With transition-state theory on r²SCAN+rVV10, we obtain for the reaction N-H* + MoO2Cl2 → N-MoO2Cl* + HCl (first ligand exchange) on 2×1-reconstructed Si(100) with NH2 and H sharing each dimer and no alternation of the NH2 side along the row (periodic surface cell, 1.18 nm²) (remark: this method missed its lab check on barriers; the products lie above the transition state) a log10(rate/s⁻¹) per free site from the gas at 1 Torr, 400 °C of 4.2, a log10 k_ads→TS (k in s⁻¹) at 100 °C of 6.8, a log10 k_ads→TS (k in s⁻¹) at 200 °C of 8.0, a log10 k_ads→TS (k in s⁻¹) at 300 °C of 8.7 and a log10 k_ads→TS (k in s⁻¹) at 400 °C of 9.3.

With transition-state theory on rev-vdW-DF2//r²SCAN+rVV10, we obtain for the reaction O-MoCl4* + NH3 → O-MoCl3(NH2)* + HCl (co-reactant's ligand exchange; following O-H* + MoCl5 → O-MoCl4* + HCl; the grafted Mo is bonded to one O of the surface) on alpha-cristobalite SiO2 (101) surface, single silanol coverage 4.9 /nm² (periodic surface cell, 1.63 nm²) (remark: r2SCAN+rVV10 missed its lab check on barriers; the products lie above the transition state) a log10(rate/s⁻¹) per free site from the gas at 1 Torr, 300 °C of 2.3, a log10(rate/s⁻¹) per free site from the gas at 1 Torr, 400 °C of 2.4, a log10 k_ads→TS (k in s⁻¹) at 100 °C of -3.8, a log10 k_ads→TS (k in s⁻¹) at 200 °C of 0.0, a log10 k_ads→TS (k in s⁻¹) at 300 °C of 2.4 and a log10 k_ads→TS (k in s⁻¹) at 400 °C of 4.2.